Calculated properties

melt-quenched amorphous InGaZnO4 (quench rate 270 K/ps), O atom (bonded to 1 Ga and 3 Zn at 1.97 to 2.03 Å), non-defective cell, melt-quench realization 4 / LAK on r²SCAN geometries (remark: such values missed their lab check; a learned potential made the glass) / NQCC C_Q for ¹⁷O: -1.96 MHz